When Na$_{3}$AlAs$_{2}$ (Ibam, no. 72) is calculated with HSE06 + spin-orbit coupling, the thermoelectric power of the undoped crystal parallel to the a axis at 900 K is -851 μV K⁻¹, the thermoelectric power of the undoped crystal parallel to the b axis at 900 K is -812 μV K⁻¹ and the Seebeck coefficient S$_{c}$ of the undoped material at 900 K is -528 μV K⁻¹.

We ran r2SCAN meta-GGA on ruthenium monoboride (RuB) (P$\bar{6}$m2, no. 187) and found that its intrinsic resistivity at 300 K is 7 μΩ-cm.

When electron transport in 2H delafossite silver indium oxide is calculated with HSE06 + spin-orbit coupling, the peak thermoelectric power factor per relaxation time at 300 K is 2.4 ×10¹⁰ W/(m K² s), the peak thermoelectric power factor per relaxation time at 600 K is 6.7 ×10¹⁰ W/(m K² s) and the peak thermoelectric power factor per relaxation time at 900 K is 13 ×10¹⁰ W/(m K² s).

When BaGeSiS$_{4}$ (P2$_{1}$/m, no. 11) is calculated with r2SCAN+rVV10, the vibrational free energy F$_{vib}$ at T = 50 K is 41 meV/atom, the vibrational free energy F$_{vib}$ at T = 100 K is 37 meV/atom, the vibrational free energy F$_{vib}$ at T = 200 K is 19 meV/atom, the vibrational free energy F$_{vib}$ at T = 298 K is -8 meV/atom, the vibrational free energy F$_{vib}$ at T = 600 K is -134 meV/atom and the vibrational free energy F$_{vib}$ at T = 1000 K is -358 meV/atom.

We ran r2SCAN meta-GGA on scheelite-type silver pertechnetate and found that its silver phonon band centre is 74 cm^-1, its technetium phonon band centre is 285 cm^-1 and its oxygen phonon band centre is 426 cm^-1.

When BaSr2GaO4F (I4/mcm) (at 300 K) is calculated with r2SCAN meta-GGA, the median mean free path of heat carriers is 15 nm, the median velocity of the phonons responsible for heat conduction is 2.6 km/s and the thermal-conductivity-weighted median phonon lifetime is 5.4 ps.

When Sr$_{2}$RuO$_{5}$ (Pnma, no. 62) is calculated with PBEsol+U (remark: has imaginary modes), the high-frequency dielectric constant ε$_{∞}$ is 10.5, the index of refraction is 3.25, the birefringence magnitude is 0.254, the optical reflectivity at photon energies below E$_{g}$ is 0.280, the electronic polarizability is 18.9 Å³ per formula unit and the max. polar LO freq. is 740 cm^-1.

We ran HSE06 + spin-orbit coupling on electrons in ScCuSi (P-62m) and found that its Seebeck coefficient α for a doping density of 1e+18/cm³ at 900 K is -14 μV K⁻¹, its Seebeck coefficient α for a doping density of 1e+19/cm³ at 900 K is -14 μV K⁻¹, its Seebeck coefficient α for a doping density of 1e+20/cm³ at 900 K is -15 μV K⁻¹ and its Seebeck coefficient α for a doping density of 1e+21/cm³ at 900 K is -12 μV K⁻¹.